compound, space group, system, functional, result
Mg2Ga2S5, P-3m1, -, BEEF-vdW, softest optical mode frequency at q = 0 (negative if unstable) 39.93 cm-1
Cs2O8IBr, No. 119, +0.5% isotropic strain within the (001) plane, PBEsol, "softest optical mode frequency at q = 0 (negative if unstable) -37.38 cm-1; orientationally averaged electronic relative permittivity εr,∞ 2.596; zero-frequency electronic refractive index (directional average) 1.611; birefringence (ne − no) -0.010"